DFT results

ωB97M-V//ωB97X-D3(BJ) gives gaseous SiF2(NiPr2) (name: (diisopropylamido)difluorosilicon) a Si 3s share of the orbital emptied by vertical ionization of 26 %, a N 2p share of the orbital emptied by vertical ionization of 26 %, a Si 3p share of the orbital emptied by vertical ionization of 25 %, a F 2p share of the orbital emptied by vertical ionization of 9 %, a C 2p share of the orbital emptied by vertical ionization of 6 % and a share of the orbital emptied by vertical ionization that lies outside the free atoms' occupied shells of 5 %.

ωB97M-V//ωB97X-D3(BJ) predicts that gaseous SiF2(OiPr) (name: difluoro(isopropoxo)silicon) has a Si 3s share of the orbital emptied by vertical ionization of 35 %, a Si 3p share of the orbital emptied by vertical ionization of 28 %, a O 2p share of the orbital emptied by vertical ionization of 14 %, a F 2p share of the orbital emptied by vertical ionization of 13 %, a share of the orbital emptied by vertical ionization that lies outside the free atoms' occupied shells of 7 % and a root-mean-square radius of the orbital emptied by vertical ionization of 1.6 Å.

ωB97M-V//ωB97X-D3(BJ) predicts that gaseous SiFCl (name: chlorofluorosilylene) has a Si 3s share of the orbital emptied by vertical ionization of 42 %, a Cl 3p share of the orbital emptied by vertical ionization of 26 %, a Si 3p share of the orbital emptied by vertical ionization of 21 %, a F 2p share of the orbital emptied by vertical ionization of 8 % and a root-mean-square radius of the orbital emptied by vertical ionization of 1.7 Å.

ωB97M-V//ωB97X-D3(BJ) gives gaseous Co(SiH3)(CO)2 (name: dicarbonyl(silyl)cobalt) (remark: a ground state's spin is unsure; spin-contaminated) a Si 3s share of the orbital emptied by vertical ionization of 5 %, a share of the orbital emptied by vertical ionization that lies outside the free atoms' occupied shells of 7 % and a root-mean-square radius of the orbital emptied by vertical ionization of 1.9 Å.

ωB97M-V//ωB97X-D3(BJ) predicts that gaseous SiF3(NH3) (name: amminetrifluorosilicon) has a Si 3s share of the orbital emptied by vertical ionization of 36 %, a Si 3p share of the orbital emptied by vertical ionization of 27 %, a F 2p share of the orbital emptied by vertical ionization of 16 %, a N 2p share of the orbital emptied by vertical ionization of 8 %, a share of the orbital emptied by vertical ionization that lies outside the free atoms' occupied shells of 7 % and a root-mean-square radius of the orbital emptied by vertical ionization of 1.6 Å.

ωB97M-V//ωB97X-D3(BJ) gives gaseous SiCpCl (name: chloro(cyclopentadienyl)silicon) a Si 3s share of the orbital emptied by vertical ionization of 31 %, a Si 3p share of the orbital emptied by vertical ionization of 27 %, a C 2p share of the orbital emptied by vertical ionization of 21 %, a Cl 3p share of the orbital emptied by vertical ionization of 18 % and a root-mean-square radius of the orbital emptied by vertical ionization of 1.9 Å.

ωB97M-V//ωB97X-D3(BJ) gives gaseous Si(OH)(OtBu) (name: (tert-butoxo)(hydroxo)silicon) a Si 3s share of the orbital emptied by vertical ionization of 42 %, a Si 3p share of the orbital emptied by vertical ionization of 28 %, a O 2p share of the orbital emptied by vertical ionization of 20 % and a root-mean-square radius of the orbital emptied by vertical ionization of 1.7 Å.

ωB97M-V//ωB97X-D3(BJ) gives gaseous SiF2(NMe2) (name: (dimethylamido)difluorosilicon) a Si 3s share of the orbital emptied by vertical ionization of 29 %, a Si 3p share of the orbital emptied by vertical ionization of 26 %, a N 2p share of the orbital emptied by vertical ionization of 21 %, a F 2p share of the orbital emptied by vertical ionization of 10 %, a H 1s share of the orbital emptied by vertical ionization of 4 % and a share of the orbital emptied by vertical ionization that lies outside the free atoms' occupied shells of 5 %.

ωB97M-V//ωB97X-D3(BJ) gives gaseous Si(OH)(OEt) (name: ethoxo(hydroxo)silicon) a Si 3s share of the orbital emptied by vertical ionization of 43 %, a Si 3p share of the orbital emptied by vertical ionization of 28 %, a O 2p share of the orbital emptied by vertical ionization of 20 % and a root-mean-square radius of the orbital emptied by vertical ionization of 1.6 Å.